Calculated properties

Within Stillinger-Weber (force field), trigonal ZnHgSe$_{2}$ (space group P3m1, #156) (-2.4% uniaxial strain along [1-100]) is found to have an energy relative to the unstrained cell of 3.265 meV/atom and a uniaxial stress, positive in tension of -1.691 GPa.

tetragonal GeSi$_{5}$N$_{8}$ (space group I$\bar{4}$, #82) (-1% uniaxial strain along [110]) was studied in GGA-PBEsol, where its energy relative to the unstrained cell equals 1.126 meV/atom and its uniaxial stress, positive in tension equals -3.582 GPa.

brookite titanium dioxide (+1.6% biaxial strain in the (010) plane) was studied in rigid-ion Morse (force field), where its energy relative to the unstrained cell equals 6.086 meV/atom and its mean in-plane stress, positive in tension equals 5.519 GPa.

Within GGA-PBEsol, Ca2Pb3Sn3 (space group P-4m2) (-0.75% biaxial strain in the (001) plane) is found to have an energy relative to the unstrained cell of 0.569 meV/atom and a mean in-plane stress, positive in tension of -0.423 GPa.

cubic TlCl (thallium(I) chloride) (space group Fm$\bar{3}$m, #225) (+0.75% uniaxial strain along [001]) was studied in PET-OMAD-S (machine-learned potential), where its energy relative to the unstrained cell equals 0.257 meV/atom and its uniaxial stress, positive in tension equals 0.338 GPa.

Within revPBE+D3(BJ), a 2D sheet of ZnCl$_{2}$ (zinc chloride) (+1% biaxial strain in its plane) is found to have an energy relative to the unstrained cell of 1.002 meV/atom and a mean in-plane stress, positive in tension of 0.573 N/m.

CdZn2O3 (space group Imm2) (+1.5% biaxial strain in the (100) plane) was studied in GGA-PBE, where its energy relative to the unstrained cell equals 3.333 meV/atom and its mean in-plane stress, positive in tension equals 2.730 GPa.

fluorite-type cobalt disilicide (space group Fm$\bar{3}$m, #225) (+1.5% biaxial strain in the (001) plane) was studied in GFN1-xTB (tight binding), where its energy relative to the unstrained cell equals 3.226 meV/atom and its mean in-plane stress, positive in tension equals 2.435 GPa.